Calculated properties

amorphous SiO$_2$ with a surface OH density of 4.1 nm⁻², band of the Si-O stretch of O bonded to Hf and Si (mixed with the C-C stretch of CH3 bonded to C; the higher in wavenumber of 2 such; 2 modes per cell) at the reacting site after the step O-H* + (O)2Hf(NEtMe)2* → (O)3Hf(NEtMe)* + HNEtMe (earlier: Hf(NEtMe)4 binds at O-H and loses NEtMe as HNEtMe, then the grafted group loses NEtMe as HNEtMe to another O-H), supercell cross-section 1.5 nm² by PBEsol (remark: not checked against measurements; one small patch, and a learned potential made the glass; the product may have lower forms; rough, from few k-points) -> in-plane infrared intensity I$_x$ + I$_y$ per cell 70 km/mol
amorphous Si3N4 with 4.3 F and 4.3 NH per nm², band of the Si-F stretch of F bonded to Si (the higher in wavenumber of 2 such; one mode per cell), supercell cross-section 1.2 nm² by rev-vdW-DF2 (remark: not checked against measurements; one small patch, and a learned potential made the glass) -> infrared intensity per cell for polarization perpendicular to the surface 120 km/mol
NH$_2$/H-terminated Si(100)-(2×1) (one of each per dimer, all NH$_2$ on the same side of the dimer row), band of the rock of NH2 bonded to Si (4 modes per cell) at the reacting site before the step N-H* + HfCl4 → N-HfCl3* + HCl, supercell cross-section 1.2 nm² by PBEsol (remark: not checked against measurements) -> infrared intensity per cell for polarization perpendicular to the surface 0.0 km/mol
Rh(111) (clean), band of the skeletal bend at B bonded to two F and two Rh (mixed with the antisymmetric Rh-B stretch of B bonded to two F and two Rh; the lower in wavenumber of 2 such; one mode per cell) at the reacting site before the step F* + BF2* → BF3 (earlier: BF3 dissociates at its bond to F), supercell cross-section 1.0 nm² by rev-vdW-DF2 (remark: not checked against measurements) -> infrared intensity per cell for polarization perpendicular to the surface 1.0 km/mol
amorphous InGaZnO$_4$ with a surface OH density of 6.9 nm⁻², band of the O-H stretch of hydrogen-bonded OH bonded to two Zn (the lower in wavenumber of 2 such; one mode per cell) at the reacting site after the step O-MoO2Cl* + H2O → O-MoO2(OH)* + HCl (earlier: MoO2Cl2 binds at O-H and loses Cl as HCl), supercell cross-section 1.2 nm² by rev-vdW-DF2 (remark: not checked against measurements; one small patch, and a learned potential made the glass; the product may have lower forms) -> infrared intensity per cell for polarization perpendicular to the surface 3.3 km/mol
Ru(0001) (clean), band of the skeletal bend at Si bonded to three C and three Ru (mixed with the symmetric Ru-Si stretch of Si bonded to three C and three Ru; Ru-C stretch of CH3 bonded to Ru and Si; one mode per cell) at the reacting site after the step SiHMe3 → SiMe3* + H*, supercell cross-section 1.0 nm² by r2SCAN+rVV10 (remark: not checked against measurements; the product may have lower forms) -> infrared intensity per cell for polarization perpendicular to the surface 6.4 km/mol